Calculated properties

Task: estimate the HSE06 result for Ag3AuHg4S4 [P-1] (remark: doubtful: it includes the strain energy of another functional's geometry).
Answer: mixing energy relative to AuHgS and AgHgS in the C2/m structure -0.939 meV per atom